Computed values

Compound, Method, Remark, Result
glassy (SiO2)0.57(TiO2)0.237(Al2O3)0.075(ZnO)0.118, r2SCAN, a learned potential made the glass, static relative permittivity 7.45
glassy (Al2O3)0.235(GeO2)0.432(HfO2)0.333, r2SCAN+rVV10, a learned potential made the glass, mass density ρm 5.378 g/cc; Young's modulus 110 GPa; cation coordination number (mean) 5.05; bond length (mean) 1.907 Å; formation energy -2.78 eV atom⁻¹
glassy (SiO2)0.964(Li2O)0.036, r2SCAN, a learned potential made the glass, static relative permittivity 4.02
glassy (Y2O3)0.287(Sc2O3)0.238(SiO2)0.361(Al2O3)0.115, a learned potential, -, ρ_mass 3.946 g/cc; atom density 77.65 atoms/nm³; mean coordination number (CN) of cations 5.545
amorphous Fe74Co16Zr10, r2SCAN, a learned potential made the glass, mass density ρm 7.703 g/cc; ⟨CN⟩ 12.7; bond length (mean) 2.647 Å; formation energy 0.0487 eV atom⁻¹
glassy Ge33As27Te32.8Se7.2 (at.%), r2SCAN+D3, a learned potential made the glass, formation energy 0.0494 eV atom⁻¹
glassy Si0.61Mg0.23B0.16O0.725N0.643, r2SCAN with HSE06's shift, a learned potential made the glass, calculated Tauc optical gap 5.17 eV; refractive index (633 nm) 1.772
glassy (La2O3)0.504(Ta2O5)0.176(TiO2)0.319, r2SCAN+rVV10, a learned potential made the glass, mass density ρm 6.460 g/cc; Young's modulus 92.3 GPa; cation coordination number (mean) 6.62; bond length (mean) 2.326 Å; formation energy -3.58 eV atom⁻¹
glassy Al0.44Hf0.24La0.21Y0.11O0.986N0.423, r2SCAN, a learned potential made the glass, static relative permittivity 17.8
glassy Si0.94Y0.06O0.08N1.26, r2SCAN+rVV10, a learned potential made the glass, mass density ρm 3.197 g/cc; Young's modulus 240 GPa; cation coordination number (mean) 4.16; bond length (mean) 1.801 Å; formation energy -1.24 eV atom⁻¹
"glassy Ga2O3–In2O3 (66 mol% Ga2O3, 34 mol% In2O3)", r2SCAN with HSE06's shift, a learned potential made the glass, refractive index (633 nm) 1.969
glassy (Al2O3)0.781(La2O3)0.124(HfO2)0.095, r2SCAN with HSE06's shift, a learned potential made the glass, refractive index (633 nm) 1.751
glassy (TiO2)0.689(HfO2)0.219(La2O3)0.093, r2SCAN+rVV10, a learned potential made the glass, mass density ρm 5.566 g/cc; Young's modulus 116 GPa; cation coordination number (mean) 6.15; bond length (mean) 2.104 Å; formation energy -3.50 eV atom⁻¹
glassy (HfO2)0.52(TiO2)0.26(ZrO2)0.22, r2SCAN, a learned potential made the glass, static relative permittivity 22.6
glassy Si18Sb21S61 (at.%), r2SCAN, a learned potential made the glass, static relative permittivity 10.4
amorphous Ge31Se50S19, r2SCAN with HSE06's shift, a learned potential made the glass, refractive index (1550 nm) 2.279
glassy Ge25As31Se44 (at.%), r2SCAN with HSE06's shift, a learned potential made the glass, refractive index (1550 nm) 3.034
glassy (ZnO)0.698(GeO2)0.26(In2O3)0.042, r2SCAN, a learned potential made the glass, static relative permittivity 11.4
glassy (HfO2)0.62(SrO)0.38, r2SCAN, a learned potential made the glass, static relative permittivity 16.2
glassy Ga9Ge30Si7Se54 (at.%), HSE06, a learned potential made the glass, calculated E_gap (excl. tail states) 2.06 eV
glassy (HfO2)0.517(BaO)0.333(Al2O3)0.149, r2SCAN with HSE06's shift, a learned potential made the glass, calculated Tauc optical gap 5.60 eV; refractive index (633 nm) 1.876
glassy Ge22As20Se58 (at.%), r2SCAN+rVV10, a learned potential made the glass, mass density ρm 4.241 g/cc; Young's modulus 15.0 GPa; ⟨CN⟩ 2.62; bond length (mean) 2.408 Å; formation energy -0.126 eV atom⁻¹
amorphous In70Si30 oxide, r2SCAN with HSE06's shift, a learned potential made the glass, refractive index (633 nm) 1.897
glassy Al0.8Si0.2O1.204N0.264, r2SCAN+rVV10, a learned potential made the glass, mass density ρm 3.086 g/cc; Young's modulus 163 GPa; cation coordination number (mean) 4.41; bond length (mean) 1.801 Å; formation energy -2.78 eV atom⁻¹